Relaxed structures from a DFT study of CoCp2 adsorbed on hydroxylated monoclinic HfO2(001), with 7.6 bridging OH per nm²

They can include metastable forms and reference structures, such as a clean host or a free molecule. Learned potentials proposed many of the starting structures, and made any amorphous part.

A slab (C10CoH26Hf32O72, net moment 1 μB), relaxed in r2SCAN+rVV10 with the first 36 atoms held:
141
Lattice="10.179 0 0 0 10.3684 0 0 0 32" pbc="T T F"
H 3.292 1.962 5
H 8.381 1.962 5.001
H 3.289 7.146 5
H 8.379 7.145 5
O 3.831 1.323 5.473
O 8.92 1.323 5.473
O 3.829 6.508 5.472
O 8.919 6.507 5.472
H 0.565 0.193 5.641
H 5.654 0.192 5.641
H 0.564 5.377 5.64
H 5.653 5.374 5.643
O 4.339 3.885 5.775
O 9.429 3.885 5.775
O 4.34 9.069 5.774
O 9.429 9.069 5.774
O 1.188 0.791 6.1
O 6.277 0.791 6.099
O 1.187 5.975 6.099
O 6.276 5.973 6.1
Hf 2.993 4.966 6.691
Hf 8.083 4.966 6.691
Hf 2.994 10.15 6.691
Hf 8.083 10.15 6.691
Hf 5.069 2.405 6.925
Hf 10.159 2.406 6.925
Hf 5.069 7.59 6.924
Hf 10.158 7.59 6.924
O 1.733 3.438 7.218
O 6.823 3.437 7.218
O 1.733 8.621 7.218
O 6.823 8.621 7.218
O 3.591 1.225 8.029
O 8.681 1.225 8.029
O 3.591 6.409 8.028
O 8.681 6.409 8.028
O 4.034 3.886 8.312
O 9.123 3.887 8.312
O 4.033 9.071 8.315
O 9.124 9.071 8.312
O 0.816 1.643 8.835
O 5.905 1.641 8.834
O 0.814 6.828 8.834
O 5.905 6.826 8.832
Hf 2.463 2.772 9.204
Hf 7.552 2.77 9.201
Hf 2.46 7.957 9.204
Hf 7.552 7.955 9.201
Hf 4.698 0.218 9.656
Hf 9.793 0.216 9.656
Hf 4.699 5.402 9.654
Hf 9.788 5.402 9.654
O 1.298 4.26 9.944
O 6.384 4.256 9.946
O 6.386 9.442 9.945
O 1.3 9.442 9.953
O 3.129 1.327 10.6
O 8.221 1.326 10.597
O 3.129 6.512 10.598
O 8.22 6.512 10.595
O 3.623 3.838 10.877
O 8.708 3.84 10.876
O 3.622 9.026 10.887
O 8.714 9.023 10.877
O 0.365 0.902 11.535
O 5.454 0.907 11.531
O 0.363 6.09 11.531
O 5.452 6.092 11.527
Hf 2.055 4.95 11.817
Hf 7.143 4.948 11.816
Hf 2.063 10.136 11.833
Hf 7.141 10.128 11.818
Hf 4.289 2.397 12.276
Hf 9.37 2.394 12.267
Hf 4.284 7.581 12.275
Hf 9.385 7.588 12.271
O 0.853 3.51 12.615
O 5.946 3.515 12.632
O 0.872 8.691 12.631
O 5.95 8.685 12.619
O 2.721 1.286 13.178
O 7.786 1.277 13.169
O 2.705 6.47 13.175
O 7.811 6.46 13.164
O 8.261 3.942 13.443
O 3.165 3.951 13.434
O 8.261 9.123 13.435
O 3.183 9.142 13.471
O 10.075 1.759 14.248
O 5.01 6.913 14.249
O 4.999 1.76 14.276
O 10.093 6.945 14.277
Hf 1.664 2.759 14.525
Hf 6.769 2.768 14.546
Hf 6.769 7.932 14.525
Hf 1.681 7.95 14.556
Hf 3.739 0.226 14.845
Hf 8.827 0.215 14.783
Hf 3.746 5.393 14.787
Hf 8.841 5.401 14.786
O 0.479 4.397 15.337
O 5.573 4.404 15.348
O 5.559 9.522 15.305
O 0.462 9.586 15.331
O 2.29 1.263 15.691
O 7.532 1.334 15.726
H 6.199 5.045 15.749
O 2.406 6.473 15.726
O 7.483 6.469 15.715
H 1.089 10.232 15.729
H 1.106 5.006 15.778
H 6.114 10.018 15.931
O 2.921 3.826 15.977
O 8.015 3.868 16.015
O 2.891 9.034 16.025
O 7.982 9.041 16.002
H 8.576 3.19 16.402
H 3.426 8.406 16.517
H 8.519 8.398 16.471
H 4.839 1.77 16.625
H 3.406 3.266 16.589
C 4.763 1.23 17.56
H 6.911 0.826 17.995
H 6.552 4.409 18.043
H 2.617 1.435 18.123
C 5.888 0.82 18.34
H 3.891 4.83 18.293
C 3.621 1.16 18.405
C 5.944 4.228 18.918
C 4.56 4.438 19.045
Co 5 2.394 19.321
C 5.411 0.346 19.602
C 4.021 0.57 19.65
C 6.41 3.644 20.15
C 4.164 3.973 20.348
H 7.429 3.349 20.352
H 6.021 10.309 20.395
H 3.366 0.359 20.481
H 3.155 3.98 20.733
C 5.324 3.566 21.059
H 5.354 3.166 22.059

A slab (C10CoH26Hf32O72, net moment 1 μB), relaxed in r2SCAN+rVV10 with the first 36 atoms held:
141
Lattice="10.179 0 0 0 10.3684 0 0 0 32" pbc="T T F"
H 3.292 1.962 5
H 8.381 1.962 5.001
H 3.289 7.146 5
H 8.379 7.145 5
O 3.831 1.323 5.473
O 8.92 1.323 5.473
O 3.829 6.508 5.472
O 8.919 6.507 5.472
H 0.565 0.193 5.641
H 5.654 0.192 5.641
H 0.564 5.377 5.64
H 5.653 5.374 5.643
O 4.339 3.885 5.775
O 9.429 3.885 5.775
O 4.34 9.069 5.774
O 9.429 9.069 5.774
O 1.188 0.791 6.1
O 6.277 0.791 6.099
O 1.187 5.975 6.099
O 6.276 5.973 6.1
Hf 2.993 4.966 6.691
Hf 8.083 4.966 6.691
Hf 2.994 10.15 6.691
Hf 8.083 10.15 6.691
Hf 5.069 2.405 6.925
Hf 10.159 2.406 6.925
Hf 5.069 7.59 6.924
Hf 10.158 7.59 6.924
O 1.733 3.438 7.218
O 6.823 3.437 7.218
O 1.733 8.621 7.218
O 6.823 8.621 7.218
O 3.591 1.225 8.029
O 8.681 1.225 8.029
O 3.591 6.409 8.028
O 8.681 6.409 8.028
O 4.034 3.887 8.312
O 9.123 3.887 8.312
O 4.035 9.071 8.312
O 9.122 9.071 8.315
O 0.815 1.642 8.834
O 5.905 1.643 8.835
O 0.816 6.826 8.832
O 5.904 6.829 8.834
Hf 2.463 2.771 9.202
Hf 7.553 2.772 9.203
Hf 2.463 7.955 9.201
Hf 7.55 7.957 9.205
Hf 4.703 0.216 9.657
Hf 9.788 0.219 9.656
Hf 4.698 5.402 9.654
Hf 9.788 5.402 9.654
O 1.295 4.256 9.947
O 6.388 4.26 9.944
O 1.297 9.442 9.945
O 6.389 9.442 9.953
O 3.132 1.327 10.597
O 8.219 1.327 10.599
O 3.13 6.512 10.595
O 8.218 6.513 10.598
O 3.619 3.841 10.876
O 8.712 3.838 10.877
O 3.625 9.023 10.877
O 8.711 9.026 10.887
O 0.364 0.907 11.53
O 5.454 0.902 11.535
O 0.363 6.093 11.527
O 5.452 6.09 11.531
Hf 2.053 4.949 11.816
Hf 7.145 4.95 11.817
Hf 2.052 10.128 11.818
Hf 7.152 10.136 11.833
Hf 4.281 2.394 12.268
Hf 9.378 2.397 12.275
Hf 4.295 7.588 12.271
Hf 9.373 7.582 12.275
O 0.856 3.516 12.632
O 5.942 3.51 12.615
O 0.859 8.687 12.62
O 5.961 8.691 12.631
O 2.696 1.277 13.169
O 7.81 1.286 13.177
O 2.721 6.46 13.165
O 7.795 6.47 13.175
O 3.171 3.943 13.443
O 8.255 3.952 13.434
O 3.172 9.124 13.436
O 8.272 9.142 13.471
O 4.986 1.759 14.248
O 10.099 6.914 14.249
O 10.088 1.759 14.275
O 5.003 6.945 14.277
Hf 1.679 2.769 14.546
Hf 6.754 2.758 14.525
Hf 1.679 7.933 14.526
Hf 6.771 7.951 14.556
Hf 3.737 0.216 14.783
Hf 8.827 0.226 14.844
Hf 3.75 5.402 14.786
Hf 8.836 5.394 14.786
O 0.483 4.404 15.348
O 5.567 4.397 15.337
O 0.468 9.522 15.309
O 5.551 9.586 15.331
O 2.444 1.336 15.726
O 7.38 1.263 15.691
O 2.394 6.471 15.715
O 7.496 6.474 15.726
H 6.178 10.232 15.73
H 1.109 5.043 15.753
H 6.195 5.004 15.779
H 1.021 10.016 15.937
O 8.01 3.825 15.974
O 2.924 3.87 16.015
O 2.892 9.043 16.002
O 7.981 9.035 16.026
H 3.486 3.192 16.401
H 3.426 8.399 16.474
H 8.519 8.406 16.513
H 9.915 1.778 16.622
H 8.485 3.27 16.599
C 9.853 1.244 17.562
H 1.83 0.875 17.989
H 7.707 1.419 18.135
H 1.495 4.422 18.072
H 9.009 4.856 18.229
C 0.809 0.857 18.339
C 8.716 1.161 18.414
C 0.859 4.25 18.929
C 9.651 4.467 19.006
Co 10.08 2.422 19.316
C 0.345 0.382 19.607
C 9.131 0.584 19.659
C 1.281 3.681 20.184
C 9.209 4.009 20.296
H 2.292 3.387 20.425
H 0.966 10.359 20.398
H 8.484 0.368 20.495
H 8.187 4.019 20.644
C 0.165 3.611 21.053
H 0.158 3.219 22.058

A slab (C10CoH26Hf32O72, net moment 1 μB), relaxed in r2SCAN+rVV10 with the first 36 atoms held:
141
Lattice="10.179 0 0 0 10.3684 0 0 0 32" pbc="T T F"
H 3.292 1.962 5
H 8.381 1.962 5.001
H 3.289 7.146 5
H 8.379 7.145 5
O 3.831 1.323 5.473
O 8.92 1.323 5.473
O 3.829 6.508 5.472
O 8.919 6.507 5.472
H 0.565 0.193 5.641
H 5.654 0.192 5.641
H 0.564 5.377 5.64
H 5.653 5.374 5.643
O 4.339 3.885 5.775
O 9.429 3.885 5.775
O 4.34 9.069 5.774
O 9.429 9.069 5.774
O 1.188 0.791 6.1
O 6.277 0.791 6.099
O 1.187 5.975 6.099
O 6.276 5.973 6.1
Hf 2.993 4.966 6.691
Hf 8.083 4.966 6.691
Hf 2.994 10.15 6.691
Hf 8.083 10.15 6.691
Hf 5.069 2.405 6.925
Hf 10.159 2.406 6.925
Hf 5.069 7.59 6.924
Hf 10.158 7.59 6.924
O 1.733 3.438 7.218
O 6.823 3.437 7.218
O 1.733 8.621 7.218
O 6.823 8.621 7.218
O 3.591 1.225 8.029
O 8.681 1.225 8.029
O 3.591 6.409 8.028
O 8.681 6.409 8.028
O 4.034 3.887 8.312
O 9.123 3.887 8.312
O 4.035 9.071 8.312
O 9.122 9.071 8.315
O 0.815 1.642 8.834
O 5.905 1.643 8.835
O 0.816 6.826 8.832
O 5.904 6.829 8.834
Hf 2.463 2.771 9.202
Hf 7.553 2.772 9.203
Hf 2.463 7.955 9.201
Hf 7.55 7.957 9.205
Hf 4.704 0.216 9.657
Hf 9.788 0.219 9.656
Hf 4.699 5.402 9.654
Hf 9.788 5.402 9.654
O 1.295 4.256 9.946
O 6.388 4.26 9.944
O 1.297 9.443 9.945
O 6.39 9.443 9.953
O 3.132 1.326 10.597
O 8.219 1.327 10.6
O 3.13 6.512 10.595
O 8.218 6.513 10.598
O 3.619 3.84 10.876
O 8.712 3.838 10.877
O 3.625 9.023 10.877
O 8.712 9.026 10.887
O 0.364 0.906 11.531
O 5.455 0.902 11.535
O 0.362 6.091 11.527
O 5.453 6.09 11.531
Hf 2.054 4.949 11.816
Hf 7.145 4.95 11.817
Hf 2.052 10.128 11.818
Hf 7.153 10.137 11.833
Hf 4.281 2.394 12.268
Hf 9.379 2.397 12.276
Hf 4.296 7.588 12.271
Hf 9.373 7.582 12.275
O 0.857 3.515 12.631
O 5.942 3.51 12.615
O 0.861 8.684 12.617
O 5.961 8.691 12.631
O 2.697 1.277 13.168
O 7.811 1.286 13.178
O 2.722 6.46 13.164
O 7.795 6.47 13.175
O 3.172 3.943 13.443
O 8.255 3.952 13.435
O 3.172 9.124 13.435
O 8.273 9.143 13.471
O 4.986 1.76 14.248
O 10.099 6.914 14.249
O 10.088 1.761 14.276
O 5.003 6.946 14.277
Hf 1.68 2.769 14.545
Hf 6.754 2.759 14.526
Hf 1.68 7.932 14.525
Hf 6.771 7.951 14.556
Hf 3.738 0.215 14.782
Hf 8.828 0.226 14.845
Hf 3.752 5.401 14.786
Hf 8.836 5.394 14.787
O 0.484 4.405 15.347
O 5.569 4.398 15.337
O 0.471 9.523 15.302
O 5.552 9.586 15.331
O 2.442 1.334 15.726
O 7.38 1.264 15.691
H 1.11 5.047 15.745
O 2.393 6.468 15.714
O 7.495 6.474 15.726
H 6.178 10.233 15.729
H 6.196 5.007 15.779
H 1.026 10.02 15.927
O 8.011 3.827 15.979
O 2.927 3.868 16.014
O 2.893 9.041 16.001
O 7.981 9.035 16.025
H 3.486 3.19 16.402
H 3.43 8.398 16.47
H 8.516 8.408 16.518
H 9.93 1.768 16.625
H 8.5 3.265 16.585
C 9.852 1.224 17.558
H 1.818 0.796 17.986
H 1.47 4.394 18.027
H 7.71 1.452 18.13
C 0.796 0.799 18.334
H 8.995 4.823 18.322
C 8.711 1.164 18.408
C 0.877 4.211 18.912
C 9.675 4.425 19.062
Co 10.107 2.379 19.323
C 0.318 0.326 19.596
C 9.109 0.565 19.648
C 1.359 3.617 20.132
H 2.379 3.315 20.316
C 9.298 3.958 20.372
H 0.926 10.28 20.385
H 8.455 0.359 20.482
H 8.296 3.97 20.773
C 0.288 3.542 21.06
H 0.333 3.137 22.058

A slab (C10CoH26Hf32O72, net moment 1 μB), relaxed in r2SCAN+rVV10 with the first 36 atoms held:
141
Lattice="10.179 0 0 0 10.3684 0 0 0 32" pbc="T T F"
H 3.292 1.962 5
H 8.381 1.962 5.001
H 3.289 7.146 5
H 8.379 7.145 5
O 3.831 1.323 5.473
O 8.92 1.323 5.473
O 3.829 6.508 5.472
O 8.919 6.507 5.472
H 0.565 0.193 5.641
H 5.654 0.192 5.641
H 0.564 5.377 5.64
H 5.653 5.374 5.643
O 4.339 3.885 5.775
O 9.429 3.885 5.775
O 4.34 9.069 5.774
O 9.429 9.069 5.774
O 1.188 0.791 6.1
O 6.277 0.791 6.099
O 1.187 5.975 6.099
O 6.276 5.973 6.1
Hf 2.993 4.966 6.691
Hf 8.083 4.966 6.691
Hf 2.994 10.15 6.691
Hf 8.083 10.15 6.691
Hf 5.069 2.405 6.925
Hf 10.159 2.406 6.925
Hf 5.069 7.59 6.924
Hf 10.158 7.59 6.924
O 1.733 3.438 7.218
O 6.823 3.437 7.218
O 1.733 8.621 7.218
O 6.823 8.621 7.218
O 3.591 1.225 8.029
O 8.681 1.225 8.029
O 3.591 6.409 8.028
O 8.681 6.409 8.028
O 4.034 3.887 8.312
O 9.124 3.888 8.311
O 4.036 9.072 8.311
O 9.122 9.072 8.314
O 0.813 1.645 8.836
O 5.905 1.643 8.835
O 0.814 6.829 8.836
O 5.903 6.829 8.835
Hf 2.463 2.771 9.201
Hf 7.553 2.772 9.202
Hf 2.464 7.955 9.201
Hf 7.55 7.957 9.204
Hf 4.704 0.216 9.657
Hf 9.788 0.218 9.656
Hf 4.698 5.402 9.654
Hf 9.788 5.402 9.655
O 1.296 4.259 9.946
O 6.387 4.259 9.944
O 1.301 9.448 9.939
O 6.391 9.443 9.953
O 3.132 1.326 10.596
O 8.218 1.326 10.6
O 3.129 6.511 10.596
O 8.218 6.513 10.598
O 3.619 3.84 10.875
O 8.712 3.836 10.871
O 3.627 9.021 10.874
O 8.713 9.025 10.886
O 0.36 0.899 11.535
O 5.452 0.9 11.539
O 0.355 6.082 11.537
O 5.452 6.089 11.532
Hf 2.053 4.947 11.818
Hf 7.146 4.95 11.816
Hf 2.054 10.129 11.814
Hf 7.152 10.136 11.832
Hf 4.279 2.396 12.269
Hf 9.376 2.398 12.273
Hf 4.296 7.586 12.27
Hf 9.376 7.586 12.276
O 0.86 3.504 12.626
O 5.941 3.511 12.619
O 0.876 8.67 12.604
O 5.963 8.687 12.629
O 2.7 1.277 13.166
O 7.806 1.289 13.178
O 2.722 6.462 13.167
O 7.799 6.471 13.174
O 3.168 3.943 13.44
O 8.257 3.955 13.42
O 3.178 9.127 13.43
O 8.274 9.148 13.467
O 4.979 1.764 14.259
O 10.079 1.768 14.28
O 5.006 6.942 14.28
O 10.092 6.941 14.268
Hf 1.669 2.76 14.545
Hf 6.758 2.755 14.525
Hf 1.684 7.935 14.525
Hf 6.776 7.949 14.552
Hf 3.749 0.206 14.778
Hf 8.827 0.238 14.843
Hf 3.749 5.395 14.786
Hf 8.844 5.389 14.781
O 0.504 4.423 15.326
O 5.561 4.393 15.346
O 0.504 9.577 15.274
O 5.571 9.587 15.331
O 7.367 1.248 15.696
O 2.402 1.282 15.711
H 1.129 5.061 15.736
O 2.391 6.461 15.716
O 7.507 6.476 15.724
H 1.118 10.209 15.703
H 6.196 10.254 15.705
H 6.198 5.001 15.774
O 8.026 3.809 15.928
O 2.931 3.836 16.007
O 2.922 9.02 15.991
O 8.018 9.025 16.028
H 3.538 3.185 16.369
H 8.572 8.345 16.421
H 3.48 8.37 16.425
H 8.398 3.302 16.659
H 0.029 10.22 17.614
H 1.317 2.209 17.657
C 9.779 0.804 17.884
C 0.3 2.037 17.976
C 8.515 0.997 18.52
C 9.594 3.023 18.535
H 7.758 0.239 18.645
H 9.835 4.063 18.696
C 8.371 2.382 18.849
H 7.503 2.842 19.296
Co 9.952 1.508 19.898
H 2.501 1.468 20.574
H 1.175 9.497 20.629
C 0.827 0.069 21.026
C 1.515 1.304 20.982
C 9.712 0.334 21.562
C 0.688 2.311 21.6
H 0.95 3.351 21.718
H 8.92 9.978 21.685
C 9.657 1.706 21.982
H 8.811 2.195 22.439

A slab (C10CoH26Hf32O72, net moment 1 μB), relaxed in r2SCAN+rVV10 with the first 36 atoms held:
141
Lattice="10.179 0 0 0 10.3684 0 0 0 32" pbc="T T F"
H 3.292 1.962 5
H 8.381 1.962 5.001
H 3.289 7.146 5
H 8.379 7.145 5
O 3.831 1.323 5.473
O 8.92 1.323 5.473
O 3.829 6.508 5.472
O 8.919 6.507 5.472
H 0.565 0.193 5.641
H 5.654 0.192 5.641
H 0.564 5.377 5.64
H 5.653 5.374 5.643
O 4.339 3.885 5.775
O 9.429 3.885 5.775
O 4.34 9.069 5.774
O 9.429 9.069 5.774
O 1.188 0.791 6.1
O 6.277 0.791 6.099
O 1.187 5.975 6.099
O 6.276 5.973 6.1
Hf 2.993 4.966 6.691
Hf 8.083 4.966 6.691
Hf 2.994 10.15 6.691
Hf 8.083 10.15 6.691
Hf 5.069 2.405 6.925
Hf 10.159 2.406 6.925
Hf 5.069 7.59 6.924
Hf 10.158 7.59 6.924
O 1.733 3.438 7.218
O 6.823 3.437 7.218
O 1.733 8.621 7.218
O 6.823 8.621 7.218
O 3.591 1.225 8.029
O 8.681 1.225 8.029
O 3.591 6.409 8.028
O 8.681 6.409 8.028
O 4.034 3.887 8.312
O 9.123 3.887 8.312
O 4.035 9.071 8.312
O 9.122 9.071 8.315
O 0.815 1.642 8.834
O 5.905 1.643 8.835
O 0.816 6.826 8.832
O 5.904 6.829 8.834
Hf 2.463 2.771 9.202
Hf 7.553 2.772 9.203
Hf 2.463 7.955 9.201
Hf 7.55 7.957 9.205
Hf 4.704 0.216 9.657
Hf 9.788 0.219 9.656
Hf 4.699 5.402 9.654
Hf 9.788 5.403 9.654
O 1.295 4.256 9.946
O 6.388 4.26 9.944
O 1.297 9.442 9.945
O 6.39 9.442 9.953
O 3.132 1.327 10.597
O 8.219 1.327 10.599
O 3.13 6.512 10.595
O 8.218 6.513 10.598
O 3.619 3.841 10.876
O 8.712 3.838 10.877
O 3.625 9.023 10.877
O 8.711 9.026 10.887
O 0.364 0.907 11.531
O 5.454 0.902 11.535
O 0.362 6.092 11.527
O 5.452 6.09 11.531
Hf 2.053 4.949 11.816
Hf 7.145 4.95 11.817
Hf 2.052 10.128 11.818
Hf 7.152 10.137 11.833
Hf 4.281 2.394 12.268
Hf 9.379 2.398 12.275
Hf 4.296 7.588 12.271
Hf 9.373 7.582 12.275
O 0.857 3.515 12.631
O 5.942 3.511 12.615
O 0.86 8.685 12.619
O 5.961 8.691 12.631
O 2.697 1.277 13.169
O 7.81 1.286 13.178
O 2.722 6.46 13.165
O 7.795 6.47 13.175
O 3.172 3.943 13.443
O 8.255 3.952 13.434
O 3.172 9.124 13.435
O 8.273 9.143 13.47
O 4.986 1.759 14.248
O 10.099 6.915 14.249
O 10.088 1.761 14.276
O 5.003 6.946 14.277
Hf 1.68 2.769 14.545
Hf 6.754 2.759 14.526
Hf 1.679 7.933 14.525
Hf 6.771 7.951 14.556
Hf 3.738 0.216 14.783
Hf 8.828 0.226 14.844
Hf 3.751 5.401 14.786
Hf 8.835 5.394 14.787
O 0.484 4.407 15.345
O 5.569 4.398 15.337
O 0.471 9.524 15.305
O 5.551 9.586 15.331
O 2.443 1.335 15.726
O 7.38 1.263 15.691
H 1.11 5.05 15.742
O 2.392 6.469 15.714
O 7.495 6.474 15.726
H 6.178 10.233 15.728
H 6.196 5.007 15.779
H 1.025 10.021 15.929
O 8.012 3.826 15.977
O 2.925 3.869 16.015
O 2.893 9.041 16.001
O 7.981 9.035 16.025
H 3.483 3.191 16.405
H 3.431 8.398 16.47
H 8.516 8.407 16.516
H 9.929 1.773 16.624
H 8.496 3.268 16.591
C 9.856 1.236 17.561
H 1.826 0.837 17.995
H 1.423 4.436 18.019
H 7.71 1.436 18.125
C 0.804 0.83 18.341
H 8.94 4.829 18.317
C 8.714 1.164 18.407
C 0.832 4.248 18.904
C 9.627 4.442 19.056
Co 10.091 2.403 19.32
C 0.329 0.356 19.604
C 9.117 0.577 19.652
C 1.325 3.665 20.125
H 2.35 3.378 20.308
C 9.26 3.972 20.367
H 0.94 10.322 20.397
H 8.463 0.366 20.485
H 8.258 3.969 20.77
C 0.257 3.575 21.054
H 0.309 3.172 22.053

A slab (C10CoH26Hf32O72, net moment 1 μB), relaxed in r2SCAN+rVV10 with the first 36 atoms held:
141
Lattice="10.179 0 0 0 10.3684 0 0 0 32" pbc="T T F"
H 3.292 1.962 5
H 8.381 1.962 5.001
H 3.289 7.146 5
H 8.379 7.145 5
O 3.831 1.323 5.473
O 8.92 1.323 5.473
O 3.829 6.508 5.472
O 8.919 6.507 5.472
H 0.565 0.193 5.641
H 5.654 0.192 5.641
H 0.564 5.377 5.64
H 5.653 5.374 5.643
O 4.339 3.885 5.775
O 9.429 3.885 5.775
O 4.34 9.069 5.774
O 9.429 9.069 5.774
O 1.188 0.791 6.1
O 6.277 0.791 6.099
O 1.187 5.975 6.099
O 6.276 5.973 6.1
Hf 2.993 4.966 6.691
Hf 8.083 4.966 6.691
Hf 2.994 10.15 6.691
Hf 8.083 10.15 6.691
Hf 5.069 2.405 6.925
Hf 10.159 2.406 6.925
Hf 5.069 7.59 6.924
Hf 10.158 7.59 6.924
O 1.733 3.438 7.218
O 6.823 3.437 7.218
O 1.733 8.621 7.218
O 6.823 8.621 7.218
O 3.591 1.225 8.029
O 8.681 1.225 8.029
O 3.591 6.409 8.028
O 8.681 6.409 8.028
O 4.034 3.887 8.312
O 9.123 3.886 8.312
O 4.035 9.071 8.312
O 9.122 9.071 8.315
O 0.815 1.642 8.834
O 5.905 1.642 8.835
O 0.816 6.825 8.832
O 5.904 6.828 8.834
Hf 2.463 2.77 9.202
Hf 7.553 2.772 9.203
Hf 2.463 7.955 9.201
Hf 7.55 7.957 9.205
Hf 4.704 0.216 9.657
Hf 9.788 0.219 9.656
Hf 4.699 5.402 9.654
Hf 9.788 5.402 9.654
O 1.295 4.255 9.947
O 6.388 4.26 9.944
O 1.297 9.442 9.945
O 6.39 9.442 9.953
O 3.132 1.326 10.597
O 8.219 1.327 10.6
O 3.13 6.512 10.595
O 8.218 6.512 10.598
O 3.619 3.84 10.876
O 8.712 3.838 10.877
O 3.625 9.023 10.877
O 8.712 9.026 10.887
O 0.365 0.907 11.53
O 5.454 0.901 11.535
O 0.363 6.092 11.526
O 5.453 6.09 11.531
Hf 2.053 4.948 11.816
Hf 7.145 4.949 11.817
Hf 2.052 10.127 11.818
Hf 7.153 10.136 11.833
Hf 4.281 2.393 12.268
Hf 9.378 2.397 12.276
Hf 4.296 7.587 12.271
Hf 9.373 7.58 12.275
O 0.855 3.517 12.633
O 5.942 3.51 12.615
O 0.861 8.684 12.618
O 5.961 8.69 12.63
O 2.696 1.276 13.169
O 7.811 1.285 13.178
O 2.722 6.459 13.164
O 7.795 6.469 13.175
O 3.171 3.942 13.444
O 8.255 3.951 13.435
O 3.172 9.123 13.435
O 8.273 9.142 13.471
O 4.986 1.758 14.248
O 10.101 6.911 14.248
O 10.088 1.759 14.276
O 5.003 6.945 14.276
Hf 1.68 2.768 14.546
Hf 6.753 2.758 14.526
Hf 1.68 7.93 14.525
Hf 6.771 7.95 14.556
Hf 3.737 0.215 14.782
Hf 8.828 0.226 14.846
Hf 3.751 5.4 14.786
Hf 8.836 5.392 14.787
O 5.568 4.396 15.337
O 0.469 9.519 15.303
O 5.551 9.585 15.33
O 0.482 4.401 15.354
O 2.444 1.335 15.726
O 7.379 1.263 15.691
O 2.395 6.469 15.715
O 7.496 6.473 15.725
H 6.178 10.231 15.729
H 1.108 5.039 15.758
H 6.195 5.004 15.781
H 1.021 10.011 15.933
O 8.009 3.826 15.979
O 2.926 3.868 16.016
O 2.892 9.041 16.002
O 7.979 9.034 16.026
H 3.487 3.189 16.401
H 3.429 8.397 16.469
H 8.515 8.406 16.516
H 9.926 1.768 16.626
H 8.497 3.261 16.584
C 9.851 1.213 17.553
H 1.82 0.795 17.975
H 7.709 1.421 18.129
H 1.532 4.344 18.095
C 0.799 0.788 18.323
H 9.056 4.809 18.285
C 8.712 1.137 18.403
C 0.904 4.17 18.956
C 9.7 4.404 19.052
Co 10.101 2.351 19.329
C 0.325 0.298 19.58
C 9.114 0.527 19.637
C 1.331 3.575 20.198
C 9.266 3.938 20.342
H 2.34 3.262 20.423
H 0.936 10.247 20.364
H 8.462 0.306 20.468
H 8.248 3.959 20.703
C 0.223 3.51 21.079
H 0.222 3.106 22.079
